Calculated properties

At the harmonic transition-state theory on rev-vdW-DF2 level, the dissociation of adsorbed Al(CH3)Cl2 into adsorbed Al(CH3)Cl and Cl on Co(0001) (remark: this method missed its lab check on barriers; a bond is so stretched that an adsorbate may be little more than its pieces; further bonds break past the saddle) shows a log10 of the forward rate constant in s⁻¹ at 200 °C of 12.2, a log10 of the forward rate constant in s⁻¹ at 300 °C of 12.2 and a log10 of the forward rate constant in s⁻¹ at 400 °C of 12.2.

According to HSE, substitutional Ge on the Al site (Ge_Al) in ordered AlSb0.75As0.25 (P-43m, #215) (ordered alloy) (remark: spin-orbit coupling matters here, and is left out; a lower state may be missing; a charge may not be stable; this method missed its lab check) has a donor level (+/0) above Ev of 1.20 eV, a donor ionization energy (+/0) of 0.22 eV, an acceptor ionization energy (0/-) of 1.42 eV and an acceptor level (0/-) below Ec of 0.01 eV.

At the ωB97M-V//ωB97X-D3(BJ) level, gaseous BH(tBu)2 (name: bis(tert-butyl)borane) shows a vertical ionization potential of 9.56 eV and an adiabatic IP of 8.80 eV.

According to HSE06//r²SCAN+rVV10, initially bare MgO(100) after substitution of 5.7 O per nm², each by 2 Cl (1.41 nm² supercell) (remark: a rebuilt layer, which a real surface needn't reach) has a ΔV_vac relative to the unmodified surface, referenced to the bulk-like potential in the slab interior of 2.31 eV.

At the r²SCAN level, an H atom (neighbours In at 1.78 Å (which has 5 O), In at 2.36 Å (5 O); nearest O at 2.54 and 2.67 Å) at an O vacancy with one H 3.6 Å away (charge -1; as H on metal; the missing O was bonded to 3 In and 1 Ga; the metals nearest to the vacant site are Ga at 1.3 Å, In at 1.7 Å, In at 2.6 Å, In at 2.6 Å and In at 3.7 Å) in amorphous In-Ga oxide (In:Ga = 3:1) (remark: such values missed their lab check, which had only other elements; a learned potential made the glass; metals trap two of the electrons, and in HSE06 such forms are almost never as stable as charge +1) shows a ²H quadrupole coupling constant C_Q of 0.056 MHz and an asymmetry parameter η of the electric field gradient tensor of 0.09.

According to GGA-PBEsol, S diffusion along the Σ13 (431)[-111] symmetric tilt grain boundary in fcc Cu (remark: the same calculation in r2SCAN missed its lab check) has a Q = E_f + Em along [2-57] (E_f = 0 if no defect must form) of 1.40 eV.

At the rev-vdW-DF2//r²SCAN+rVV10 level, the reaction Al* + F* + CF3COOH(g) → Al(CF3COO)* + HF(g) at the added Al atom (originally bonded to 5 F) on α-AlF3(01-12) with one extra AlF3 formula unit (1.92 nm² supercell) (remark: not checked against measurements; a state may be metastable) shows a reaction energy ΔE for taking up the ligand of -0.14 eV.

According to r²SCAN+rVV10, a C atom (in C2H6N; bonded to 3 H and N; one of 2 alike) of reacted HfCp(NMe2)3 (split into C9H17HfN2 (on Ge) and C2H6N (on Si)) on buckled-dimer Si0.5Ge0.5(100)p(2×2) surface without adsorbates (0.82 nm⁻² coverage) (remark: one random arrangement of the alloy; other products may be lower) has a distance from C to its nearest bonded H neighbour of 1.09 Å, a d_max(C–H) of 1.10 Å, a d(C–N) of 1.45 Å and a height z (z = 0 at the top heavy atom of the adsorbate-free surface) of 1.6 Å.

At the DD-PBE0 on HSE06 geometries level, the Au–Sb complex (Au_Si–Sb_Si) in diamond cubic silicon (charge -1, spin 1/2, about Cs symmetry, nucleus: Si with 4 Si at 2.32 to 2.36 Å, 3.84 Å from the atom with the most spin, mean of 2 alike) (remark: the isotropic part lacks core polarization) shows an isotropic HFCC of ²⁹Si of -18.0 MHz and a ²⁹Si dipolar hyperfine coupling T (A∥ = a_iso + 2T) of -2.48 MHz.

According to PBEsol ΔSCF on r²SCAN+rVV10 geometries, a Si atom (in I3Si; bonded to 3 I, and to O of the surface) of reacted SiI4 (split into I3Si (on O) and I (on Hf)) on amorphous HfO2 with 6.7 OH per nm² (coverage 0.84 per nm²) (remark: not checked against measurements; one small patch, and a learned potential made the glass; other products may be lower) has an EB(Si 2p3/2) − EB(Si 2p3/2 of Si bonded to 4 I in gas-phase SiI4) of -2.02 eV.

At the transition-state theory on r²SCAN+rVV10 level, the reaction Si-CH3 + HBr → Si-Br + CH4 of one molecule with one Si-CH3 bond in organosilicate glass (SiCOH) with CH3/Si = 1/3 (Si30C10O55H30 model) (scission of one 1.84 Å bond chosen for its low-energy product, with 3 O and 1 C around the attacked silicon and 3 H and 1 Si around the leaving carbon, whose other bonds lie 111°, 111° and 111° from it) (remark: not checked against measurements; the glass is a bond-switching model; may be several orders of magnitude too high; no tunnelling or back reaction) shows a log10(k/s⁻¹) at 25 °C, with the molecule already next to the bond of -23.4 and a reaction rate per bond at 25 °C in equilibrium with a gas reservoir at 1 bar (log10 of the value in s⁻¹) of -23.8.

At the optB88-vdW//rev-vdW-DF2 level, the reaction Ir(MeCp)(chd)* → Ir(cyclo[C(CH2)CHCHCHCH])(chd)* + H* on Ir(100) (chd: 1,3-cyclohexadiene) (remark: the same calculation in rev-vdW-DF2 missed its lab check) shows an Ea,app (from the gas-phase reactant) of -3.67 eV.

At the LAK on r²SCAN+rVV10 geometries level, S-substituted 2H-MoSe2 (P63/mmc, 1% of Se replaced, N_S = 3.2×10²⁰ cm⁻³) (bulk layered material, ordered neutral dopants, lattice constants fixed at pristine r2SCAN+rVV10 values, SOC neglected) (remark: not checked against measurements) shows an electron–dopant coupling strength (RMS matrix element × cell volume, Δk = 0.76 Å⁻¹, 0.00 eV from the CB edge) of 2 eV Å³.

According to r²SCAN, an O atom (bonded to 3 Ga; 2.70 Å from the defect) at an O vacancy holding one H (charge +1; as H on metal; the missing O was bonded to 2 In and 2 Ga; nearest metals Ga at 1.8 Å, Ga at 2.6 Å, In at 2.7 Å, Ga at 3.5 Å and Ga at 3.5 Å) in amorphous oxide of In and Ga in the atomic ratio 2:1 (remark: not checked against measurements; a learned potential made the glass; includes a lasting rearrangement of the glass; without the cell's charged background, about 0.2 eV higher per unit of positive charge; with the core hole its sign may differ) has an initial-state ΔBE(O 1s) vs. the O mean in the defect-free film of 0.49 eV and an initial-state O 1s core-level binding energy shift relative to the same atom in the defect-free structure of -0.09 eV.

At the rev-vdW-DF2//r²SCAN+rVV10 level, Zr(NEtMe)4 adsorbed on hydroxylated bixbyite In2O3(111), with 3.4 bridging OH per nm² (coverage 0.56 × 10¹⁴ cm⁻², molecular state) (remark: not checked against measurements; at best metastable, as a reacted form is lower in r2SCAN+rVV10; a bond of the surface opens) shows a ΔE_ads (negative means binding) of -1.37 eV.

At the LAK ΔSCF on r²SCAN geometries level, an O atom (of a hydroxyl; neighbours Ga at 1.85 Å (which has 4 O), Zn at 2.10 Å (4 O), Zn at 2.23 Å (3 O); H at 1.017 Å; 1.02 Å from the defect) at interstitial H (charge -1; as a hydroxyl; nearest metals Ga at 2.2 Å, Zn at 2.4 Å, Zn at 2.5 Å, Ga at 2.5 Å and Zn at 2.6 Å) in amorphous 1:2:1 indium-gallium-zinc oxide (remark: a learned potential made the glass; metals trap two of the electrons, and in HSE06 such forms are almost never as stable as charge +1; includes a lasting rearrangement of the glass; without the cell's charged background, about 0.2 eV higher per unit of positive charge) shows a core-electron binding energy shift ΔCEBE of O 1s from the O mean in the defect-free film of 0.78 eV.

According to r²SCAN, an O atom (bonded to 1 In and 2 Ga; 3.03 Å from the defect) at an O vacancy holding one H (charge -1; as H on metal; the missing O was bonded to 1 In and 2 Ga; nearest metals Ga at 1.3 Å, Ga at 2.0 Å, In at 2.2 Å, Ga at 3.5 Å and Ga at 3.6 Å) in amorphous oxide of In and Ga in the atomic ratio 1:5 (remark: not checked against measurements; a learned potential made the glass; metals trap two of the electrons, and in HSE06 such forms are almost never as stable as charge +1; without the cell's charged background, about 0.2 eV higher per unit of positive charge; with the core hole its sign may differ) has an initial-state ΔBE(O 1s) vs. the O mean in the defect-free film of -0.36 eV and an initial-state O 1s core-level binding energy shift relative to the same atom in the defect-free structure of -0.01 eV.

According to optB88-vdW//rev-vdW-DF2, the reaction HI* → H* + I* on Mo(110) precovered with 1.8 CH2CHCHCH2 per nm² (1.12 nm² cell) (remark: not checked against measurements; the layer has a lower arrangement that the search missed) has a reaction energy at infinite separation of the adsorbed species of -2.61 eV.

At the HSE06 on r²SCAN+rVV10 geometries level, tetragonal (P42/nmc) HfO2 with Sr on 3.12% of the cation sites, compensating vacancies on 1.56% of the O sites and uncompensated vacancies on 3.12% of the O sites (stress-free, one quasi-random Hf31SrO61 cell) (remark: not checked against measurements; the tetragonal cell is distorted, and is tetragonal only on average) shows a highest occupied level relative to that of the polar Pca2_1 phase, aligned at the anions of 0.80 eV and an E_CBM − E_CBM(polar Pca21 phase), aligned at the anions of 0.20 eV.

At the optB86b-vdW on r²SCAN geometries level, Os on C's site in Mo2C (Pbcn) (rich limits set by the pure elements or spontaneous vacancies, ignoring other compounds) (remark: not checked against measurements) shows a solution energy of Os under Mo-rich conditions, relative to bulk Os of 5.09 eV and a solution energy of Os under C-rich conditions, relative to bulk Os of 5.65 eV.

According to ωB97M-V//ωB97X-D3(BJ), the gas-phase ion-pair formation e⁻ + InMe2(iPr-amd) → InMe(iPr-amd)⁺ + CH3⁻ + e⁻ (iPr-amd: N,N'-diisopropylacetamidinato) (remark: not checked against measurements) has a thermochemical threshold at 0 K of 8.04 eV.

At the PBEsol at r²SCAN's lattice level, the Li–Li complex (Li_Zn–Li_Zn) in zinc-blende ZnSe (charge 0, Cs symmetry, local vibrational mode: the 2nd highest of 4) shows a harmonic vibrational frequency (64-site supercell, single k-point) of 411 cm⁻¹.

At the rev-vdW-DF2 level, the reaction H2* → 2 H* on Al/Co-terminated CoAl(110) precovered with 14.3 Al per nm² (0.91 nm² cell) (remark: this method missed its lab check on clean surfaces' barriers; an adsorbed state may be short-lived) shows an activation energy from the adsorbed reactant of 0.67 eV.

At the HSE06 on r²SCAN geometries level, an In atom (bonded to 5 O and 1 H; to 6 O without the defect; 2.12 Å from the defect) at an O vacancy holding one H (charge -1; as H on metal; the missing O was bonded to 1 In and 3 Zn; nearest metals Zn at 2.0 Å, Zn at 2.2 Å, In at 2.2 Å, Zn at 2.4 Å and Zn at 3.2 Å) in amorphous 2:1:3 indium-gallium-zinc oxide (remark: such values missed their lab check, which had only other elements; a learned potential made the glass; it may ionize in a larger cell; metals trap two of the electrons, and in HSE06 such forms are almost never as stable as charge +1) shows a ¹¹⁵In nuclear quadrupole coupling constant (C_Q) of -188 MHz.

At the rev-vdW-DF2//r²SCAN+rVV10 level, the reaction La* + 3 HCl(g) + PMe3(g) → La vacancy holding 3 H + LaCl3(PMe3)(g) at a top La atom (originally bonded to 6 O) on bare (0001) surface of hexagonal La2O3 (1.20 nm² supercell) (remark: not checked against measurements) shows a ΔE_rxn per atom removed (overall reaction) of -2.06 eV.

According to binary-encounter-Bethe (BEB) theory on G0W0 levels//ωB97X-D3(BJ), gaseous CoCp(CNMe) (name: (cyclopentadienyl)(methyl isocyanide)cobalt) (remark: not checked against measurements) has a total cross section for ionization by electron impact at 50 eV of 22.5 Å², a total cross section for ionization by electron impact at 70 eV of 24.1 Å², a total cross section for ionization by electron impact at 100 eV of 23.9 Å², a total cross section for ionization by electron impact at 200 eV of 19.8 Å², a total cross section for ionization by electron impact at 500 eV of 12.2 Å² and a total cross section for ionization by electron impact at 1000 eV of 7.56 Å².

At the LAK with a full core hole on r²SCAN geometries level, an O atom (neighbours Zn at 1.94 Å (which has 4 O), Zn at 2.00 Å (4 O), Zn at 2.09 Å (5 O), In at 2.17 Å (5 O)) in amorphous In-Zn oxide (In:Zn = 1:5) (defect-free, quenched sample 2, 1 eV broadening, energy scale calibrated to ZnO's measured peak) (remark: not checked against measurements; a learned potential made the glass) shows a cross section at the 1st of 4 maxima in the O K-edge NEXAFS spectrum of 0.85 Mb, a σ_abs at O K-edge peak 2 of 4 of 0.74 Mb, an O K-edge XANES peak cross-section (peak 3 of 4) of 0.61 Mb and an O K-edge absorption cross section at the 4th of 4 peaks of 0.48 Mb.

According to DD-RSH-CAM, substitutional In on the Zr site (In_Zr) in ordered Hf0.5Zr0.5O2 (Cmmm, #65) has a displacement of In from the lattice site in charge state +1 of 0.20 Å.

According to r²SCAN, the Ga–vacancy complex (Ga_Al–Va_Al) in wurtzite aluminum nitride (P6_3mc, #186) (net spin moment: 1 μB for charge -2, 0 μB for charge -3, metastable defect configuration for charge -2) (remark: such energies were too low in their lab check) has a vertical emission energy for radiative electron capture at charge state -2 of 1.86 eV, a vertical excitation energy from the defect level to the CBM, initial charge state -3 of 3.03 eV, a vertical emission energy for radiative capture of a hole by the defect in charge state -3 of 1.88 eV and a vertical absorption energy for exciting a valence band electron to the defect at charge -2 of 3.05 eV.

According to r²SCAN, an In atom (with a share of the trapped electrons; neighbours O at 2.15, 2.16, 2.19, 2.39 and 2.43 Å; nearest metal In at 2.84 Å; 3.07 Å from the defect) at interstitial H (charge -1; as a hydroxyl; nearest metals Zn at 2.7 Å, In at 2.7 Å, In at 3.1 Å, Zn at 3.2 Å and Ga at 3.3 Å) in amorphous 1:4:1 indium-gallium-zinc oxide (remark: a learned potential made the glass; metals trap two of the electrons, and in HSE06 such forms are almost never as stable as charge +1) has an additional s electron count in the atom's sphere compared with its defect-free value of 0.06.

At the LAK on r²SCAN geometries level, a Zn atom (bonded to 5 O; to 4 O without the defect; 3.67 Å from the defect) at interstitial H (charge -1; as H on metal; nearest metals Zn at 1.6 Å, Ga at 2.2 Å, Ga at 2.6 Å, Ga at 3.0 Å and Zn at 3.1 Å) in amorphous 1:1:4 indium-gallium-zinc oxide (remark: such values missed their lab check; a learned potential made the glass; usually not the lowest form at this charge; includes a lasting rearrangement of the glass) shows a C_Q(⁶⁷Zn) of 8.9 MHz.

According to r²SCAN-D4/SMD//B3LYP-D4 with no outer waters, WO(OH)3(H2O)2 + C2H5NO2 = WO(C2H4NO2)(OH)2(H2O) + 2 H2O (aqueous) (ligand, in any protonation state: glycinate) (remark: not checked against measurements, and ωB97M-V/SMD's mean absolute error on binding constants is 9.3 log units) has a log10(Keq) at T = 25 °C of 5.0.